| Crystal | Symmetry | System | Functional | Remark | Result |
|---|---|---|---|---|---|
| 4H-carborundum | - | Al(C) center, quasi-cubic C site, spin moment 2 μB in charge state +3 and 1 μB in charge state +2 | HISS | the spin is unsure; the same atoms are lower as another defect; such barriers missed their lab check, and real ones can be far lower | E_b,p (classical, CC diagram, q = +2 before capture) 0.10 eV; Marcus-theory energy barrier to hole capture, initial charge +2 0.08 eV |
| θ-aluminium oxide | C2/m | N(O) center, O site with Al coordination number 3 and average bond distance 1.79 Å, supercell moment 1 μB for charge 0, 0 μB for charge -1, metastable atomic arrangement for charge -1 | r²SCAN | such barriers missed their lab check, and real ones can be far lower | classical barrier for electron capture at charge state 0 (configuration-coordinate diagram) 0.61 eV; Marcus barrier height for electron trapping at the defect with charge 0 0.65 eV; Marcus-theory energy barrier to hole capture, initial charge -1 0.30 eV |
| wurtzite GaN | P63mc | Sc on Ga's site next to a vacancy of Ga, net spin 2 μB at charge +1 and 3 μB at charge 0 | HISS | may be a broken-symmetry spin state; the spin is unsure; the pair isn't bound at some charges; the carrier's state changes on the way, so the curve is extrapolated; the carrier changes its orbital on the way; from an extrapolated curve; such barriers missed their lab check, and real ones can be far lower | classical barrier for electron capture at charge state +1 (configuration-coordinate diagram) 2.16 eV |
| baddeleyite-type hafnium dioxide | - | In(Hf)–Lu(Hf), spin state with total moment 0 μB for defect charge 0 and 1 μB for defect charge -1 | HISS | one charge is never the lowest (negative U); the carrier changes its orbital on the way; one vibration describes it poorly; the host also self-traps holes; such barriers missed their lab check, and real ones can be far lower | E_b,p (classical, CC diagram, q = -1 before capture) 0.50 eV |